Computed values

According to hybrid DFT (HSE06), an interstitial O2 molecule in amorphous In-Ga-Zn oxide (In:Ga:Zn = 3:2:1) (Fermi level at the conduction band minimum, against O2 gas) (remark: a learned potential made the glass; not checked against measurements, and a related check on crystals missed; without dispersion) has a standard deviation σ of ΔEf(q = 0) over sites adjoining voids of 0.39 eV, a standard deviation σ of ΔEf(q = -1) over sites adjoining voids of 0.27 eV and a standard deviation σ of ΔEf(q = -2) over sites adjoining voids of 0.29 eV.
At the DFT (r2SCAN) level, a molecule of N₂ occupying an interstice in an amorphous oxide of In and Zn in the atomic ratio 2:1 (Fermi level at the CBM, referenced to gas-phase N₂) (remark: a learned potential made the glass; not checked against measurements; without dispersion) shows a standard deviation σ of ΔEf(q = 0) over sites adjoining voids of 0.36 eV.
At the DFT (r2SCAN) level, interstitial molecular H₂ in amorphous In-Ga-Zn-O with In:Ga:Zn of 1:4:1 (Fermi level at the CBM, referenced to gas-phase H₂) (remark: a learned potential made the glass; not checked against measurements) shows a standard deviation σ of the defect formation energy over sites neighbouring voids for intact H₂ in the 0 charge state of 0.09 eV.
At the HSE06 (relaxed in HSE06) level, an interstitial H2 molecule in amorphous In-Zn oxide (In:Zn = 1:3) (Fermi level at the conduction band minimum, against H2 gas) (remark: a learned potential made the glass; not checked against measurements) shows a standard deviation σ of the defect formation energy over sites neighbouring voids for intact H₂ in the 0 charge state of 0.24 eV.
According to hybrid DFT (HSE06), one added water molecule (whole or as two hydroxyls) in amorphous In-Zn oxide (In:Zn = 5:1) (Fermi level at the conduction band minimum, against water vapour) (remark: a learned potential made the glass; not checked against measurements, and a related check on crystals missed; without dispersion) has a standard deviation over sites beside voids of the formation energy (charge 0, as two hydroxyls) of 0.29 eV and a standard deviation over sites beside voids of the formation energy (charge 0, as a whole molecule) of 0.43 eV.
According to HISS, a water interstitial (H2O or 2 OH) in a-InGaZnO₄ (low density, 5.53 g cm⁻³) (Fermi level at the conduction band minimum, against water vapour) (remark: a learned potential made the glass; not checked against measurements, and a related check on crystals missed; without dispersion) has a standard deviation over sites beside voids of the formation energy (charge 0, as two hydroxyls) of 0.37 eV and a standard deviation over sites beside voids of the formation energy (charge 0, as a whole molecule) of 0.17 eV.
According to HSE06 (relaxed in HSE06), interstitial molecular H₂ in amorphous In-Ga-Zn-O with In:Ga:Zn of 2:1:2 (Fermi level at the CBM, referenced to gas-phase H₂) (remark: a learned potential made the glass; not checked against measurements) has a standard deviation σ of the defect formation energy over sites neighbouring voids for intact H₂ in the 0 charge state of 0.12 eV.
At the hybrid DFT (HSE06) level, a molecule of O₂ occupying an interstice in an amorphous oxide of In and Ga in the atomic ratio 1:2 (Fermi level at the CBM, referenced to gas-phase O₂) (remark: a learned potential made the glass; not checked against measurements, and a related check on crystals missed; without dispersion) shows a standard deviation σ of ΔEf(q = 0) over sites adjoining voids of 0.34 eV, a standard deviation σ of ΔEf(q = -1) over sites adjoining voids of 0.23 eV and a standard deviation σ of ΔEf(q = -2) over sites adjoining voids of 0.31 eV.
At the hybrid DFT (HSE06) level, a molecule of H₂ occupying an interstice in an amorphous oxide of In and Zn in the atomic ratio 1:5 (Fermi level at the CBM, referenced to gas-phase H₂) (remark: a learned potential made the glass; not checked against measurements) shows a standard deviation σ of the defect formation energy over sites neighbouring voids for intact H₂ in the 0 charge state of 0.05 eV.
According to hybrid DFT (HSE06), an interstitial H2 molecule in amorphous In-Ga oxide (In:Ga = 1:1) (Fermi level at the conduction band minimum, against H2 gas) (remark: a learned potential made the glass; not checked against measurements) has a standard deviation σ of the defect formation energy over sites neighbouring voids for intact H₂ in the 0 charge state of 0.18 eV.
According to DD-PBE0, interstitial molecular H₂ in amorphous In-Ga-Zn-O with In:Ga:Zn of 5:1:6 (Fermi level at the CBM, referenced to gas-phase H₂) (remark: a learned potential made the glass; not checked against measurements) has a standard deviation σ of the defect formation energy over sites neighbouring voids for intact H₂ in the 0 charge state of 0.13 eV.
According to hybrid DFT (HSE06), an interstitial N2 molecule in amorphous In-Ga-Zn oxide (In:Ga:Zn = 4:2:3) (Fermi level at the conduction band minimum, against N2 gas) (remark: a learned potential made the glass; not checked against measurements; without dispersion) has a standard deviation σ of ΔEf(q = 0) over sites adjoining voids of 0.40 eV.
At the HISS level, interstitial molecular N₂ in amorphous In-Ga-Zn-O with In:Ga:Zn of 1:2:1 (Fermi level at the CBM, referenced to gas-phase N₂) (remark: a learned potential made the glass; not checked against measurements; without dispersion) shows a standard deviation σ of ΔEf(q = 0) over sites adjoining voids of 0.23 eV.
At the HISS level, the H2O/2OH defect from one additional water molecule in amorphous In-Ga-Zn-O (cation composition 1:3:6) (Fermi level at the conduction band minimum, against water vapour) (remark: a learned potential made the glass; not checked against measurements, and a related check on crystals missed; without dispersion) shows a standard deviation over sites beside voids of the formation energy (charge 0, as two hydroxyls) of 0.46 eV and a standard deviation over sites beside voids of the formation energy (charge 0, as a whole molecule) of 0.28 eV.
At the hybrid DFT (HSE06) level, the H₂ interstitial in amorphous Ga₂O₃ (Fermi level at the CBM, referenced to gas-phase H₂) (remark: a learned potential made the glass; not checked against measurements) shows a standard deviation σ of the defect formation energy over sites neighbouring voids for intact H₂ in the 0 charge state of 0.15 eV.
According to DFT (r2SCAN), interstitial molecular N₂ in amorphous In-Ga-Zn-O with In:Ga:Zn of 2:1:1 (Fermi level at the CBM, referenced to gas-phase N₂) (remark: a learned potential made the glass; not checked against measurements; without dispersion) has a standard deviation σ of ΔEf(q = 0) over sites adjoining voids of 0.65 eV.
At the HISS level, the H2O/2OH defect from one additional water molecule in amorphous In-Ga-Zn-O (cation composition 1:1:4) (Fermi level at the conduction band minimum, against water vapour) (remark: a learned potential made the glass; not checked against measurements, and a related check on crystals missed; without dispersion) shows a standard deviation over sites beside voids of the formation energy (charge 0, as two hydroxyls) of 0.26 eV and a standard deviation over sites beside voids of the formation energy (charge 0, as a whole molecule) of 0.67 eV.
At the HISS level, interstitial molecular H₂ in amorphous In-Ga-Zn-O with In:Ga:Zn of 1:3:2 (Fermi level at the CBM, referenced to gas-phase H₂) (remark: a learned potential made the glass; not checked against measurements) shows a standard deviation σ of the defect formation energy over sites neighbouring voids for intact H₂ in the 0 charge state of 0.09 eV.
According to HISS, an interstitial H2 molecule in amorphous In-Zn oxide (In:Zn = 1:1) (Fermi level at the conduction band minimum, against H2 gas) (remark: a learned potential made the glass; not checked against measurements) has a standard deviation σ of the defect formation energy over sites neighbouring voids for intact H₂ in the 0 charge state of 0.10 eV.
According to hybrid DFT (HSE06), a molecule of N₂ occupying an interstice in an amorphous oxide of In and Zn in the atomic ratio 1:2 (Fermi level at the CBM, referenced to gas-phase N₂) (remark: a learned potential made the glass; not checked against measurements; without dispersion) has a standard deviation σ of ΔEf(q = 0) over sites adjoining voids of 0.49 eV.
According to DD-PBE0, interstitial molecular N₂ in amorphous In-Ga-Zn-O with In:Ga:Zn of 2:2:1 (Fermi level at the CBM, referenced to gas-phase N₂) (remark: a learned potential made the glass; not checked against measurements; without dispersion) has a standard deviation σ of ΔEf(q = 0) over sites adjoining voids of 0.54 eV.
According to hybrid DFT (HSE06), interstitial molecular H₂ in amorphous In-Ga-Zn-O with In:Ga:Zn of 3:1:2 (Fermi level at the CBM, referenced to gas-phase H₂) (remark: a learned potential made the glass; not checked against measurements) has a standard deviation σ of the defect formation energy over sites neighbouring voids for intact H₂ in the 0 charge state of 0.17 eV.
At the hybrid DFT (HSE06) level, interstitial molecular O₂ in amorphous In-Ga-Zn-O with In:Ga:Zn of 1:1:2 (Fermi level at the CBM, referenced to gas-phase O₂) (remark: a learned potential made the glass; not checked against measurements, and a related check on crystals missed; without dispersion) shows a standard deviation σ of ΔEf(q = 0) over sites adjoining voids of 0.46 eV, a standard deviation σ of ΔEf(q = -1) over sites adjoining voids of 0.54 eV and a standard deviation σ of ΔEf(q = -2) over sites adjoining voids of 0.67 eV.
At the DD-PBE0 level, an interstitial H2 molecule in amorphous In-Ga-Zn oxide (In:Ga:Zn = 3:1:1) (Fermi level at the conduction band minimum, against H2 gas) (remark: a learned potential made the glass; not checked against measurements) shows a standard deviation σ of the defect formation energy over sites neighbouring voids for intact H₂ in the 0 charge state of 0.09 eV.